DFT results

When a top Y atom (originally bonded to 5 O) carrying 3 Cl and 2 N2H4 (the surface has 3 H on its O atoms) on clean Y2O3(111) surface of the bixbyite phase (in-plane supercell area: 1.94 nm2) is calculated with r2SCAN+rVV10 (remark: a state may be metastable), the Y Bader charge is 2.19 e, the total Bader charge of the ligands is -2.39 e, the outward displacement of the Y atom is 0.90 Å, the minimum Y-surface bond length is 2.19 Å and the CN of Y to the surface (remaining bonds, excluding ligands) is 3.